Computed values

silver subfluoride (Ag2F) [P-3m1] by DFT (r2SCAN) → real permittivity ε′ at 633 nm 0.79, imaginary dielectric function ε_2(633 nm) 0.30